First-principles data

[PBEsol] Sn4AgSb5 in #139, neutral Sb vacancy defect (Vac_Sb) (next to 4 Ag and 2 Sn), 50-atom host supercell: N(E) within ~0.4 eV of EF = 0.487 states/eV per atom
[HSE06] T′-Ni3La4O8, Zn at the Ni position (Zn_Ni) (site 1 of 2), on 1 of 6 sublattice sites: N(E) within ~0.4 eV of EF = 0.051 states/eV per atom, spin polarization near EF = 52.81 %, total magnetization of the cell = 4 Bohr magnetons, largest local magnetic moment (spin contribution) = 0.979 Bohr magnetons
[HSE06] Mg3PdAl3SnGe in P-6: N(E) within ~0.4 eV of EF = 0.186 states/eV per atom, highest zone-center phonon frequency of the computed cell = 306.2 cm^-1, E_mix (ref. Mg3PdAl3Ge2 and Mg3PdAl3Sn2, both P-62m) = 8.298 meV/atom
[PBEsol] Cu2YO4 in #88: N(E) within ~0.4 eV of EF = 0.397 states/eV per atom, spin polarization near EF = 23.92 %, largest local magnetic moment (spin contribution) = 0.229 Bohr magnetons
[vdW-DF-cx] Ti2TaSiC4 in #156, B at the C position (B_C) (next to 3 Si and 1 Ta), on 1 of 16 sublattice sites: N(E) within ~0.4 eV of EF = 0.246 states/eV per atom
[PBEsol] Zn6Mg6Ca in #191: N(E) within ~0.4 eV of EF = 0.307 states/eV per atom, modulus of rigidity (Hill average) = 35.38 GPa, aggregate Young's modulus Y (VRH) = 87.03 GPa, c11 = 102.1 GPa, c12 = 36.49 GPa, c13 = 21.92 GPa
[PBEsol] U2Ni2Sn in P4/mbm: N(E) within ~0.4 eV of EF = 1.925 states/eV per atom, spin polarization near EF = 32.09 %, largest local magnetic moment (spin contribution) = 0.718 Bohr magnetons
[PBEsol] Nb3Te in #223, P at the Te position (P_Te), on 1 of 8 sublattice sites: N(E) within ~0.4 eV of EF = 0.491 states/eV per atom
[vdW-DF-C09] Ta4AlC3 in P63/mmc, Cd substituting for Al, 25% Cd: N(E) within ~0.4 eV of EF = 0.287 states/eV per atom
[HISS] Sn2Au9Ca3 in #12, Sc at the Ca position (Sc_Ca) (18-fold site), on 1 of 6 sublattice sites: N(E) within ~0.4 eV of EF = 0.325 states/eV per atom
[r2SCAN] In3Te4 in R-3m, Sc substituting for In (site 1 of 2), 16.7% Sc: N(E) within ~0.4 eV of EF = 0.315 states/eV per atom
[HISS] Zn4AgLa2Ge3 in #21, Al at the Ge position (Al_Ge) (4-fold site), on 1 of 9 sublattice sites: N(E) within ~0.4 eV of EF = 0.224 states/eV per atom
[HSE06] Al3Ga2AgLi3 in #189: N(E) within ~0.4 eV of EF = 0.242 states/eV per atom
[PBEsol] Sn4InTl3Ti4 in #8: N(E) within ~0.4 eV of EF = 0.621 states/eV per atom
[r2SCAN+SOC] Ti13Si3 in #25, Ge at the Si position (Ge_Si) (site 3 of 3), on 1 of 6 sublattice sites: N(E) within ~0.4 eV of EF = 0.974 states/eV per atom
[PBEsol] B11 AuTi, Ag at the Au position (Ag_Au), on 1 of 16 sublattice sites: N(E) within ~0.4 eV of EF = 0.590 states/eV per atom
[r2SCAN] Nb3As2P in #44, neutral P-on-As antisite (P_As) (site 2 of 3), 36-atom host supercell: N(E) within ~0.4 eV of EF = 0.245 states/eV per atom
[GAM] Ge3Bi2S6 in #8, Cl at the S position (Cl_S) (site 3 of 6), on 1 of 18 sublattice sites: N(E) within ~0.4 eV of EF = 0.212 states/eV per atom
[HSE06] CdPt5P in #123: N(E) within ~0.4 eV of EF = 0.303 states/eV per atom
[r2SCAN] Ni7Ta in #187, Cu at the Ni position (Cu_Ni) (site 1 of 3), on 1 of 21 sublattice sites: N(E) within ~0.4 eV of EF = 1.257 states/eV per atom
[HSE06] Al3N2As in #119, Se at the As position (Se_As), with 20% selenium and -0.75% equibiaxial strain parallel to (001) in the ordered crystal's frame: N(E) within ~0.4 eV of EF = 0.090 states/eV per atom
[PBEsol] AuPd3P8 in #148, neutral P vacancy defect (Vac_P) (next to 1 Au, 1 P and 2 Pd), 24-atom host supercell: N(E) within ~0.4 eV of EF = 0.286 states/eV per atom
[OFR2] Pt3Ti2Hf3 in #193: N(E) within ~0.4 eV of EF = 0.874 states/eV per atom
[rev-vdW-DF2] ZrPtSe2Te2 in P-3m1, neutral Se vacancy, 24-atom cell: N(E) within ~0.4 eV of EF = 0.451 states/eV per atom